First-principles data

## zinc blende ZnO with Li on 25% of the cation sites and In on 25% of the cation sites, stress-free, one quasi-random Zn24Li12In12O48 cell
LDA results
remark: not checked against measurements
energy above the wurtzite phase: 35.9 meV per formula unit

## rock salt AlN with Be on 4.17% of the cation sites and Sn on 4.17% of the cation sites, stress-free, one quasi-random Al44Be2Sn2N48 cell
r²SCAN+rVV10 results
remark: this method missed its lab check
energy above the wurtzite phase: 353.3 meV per formula unit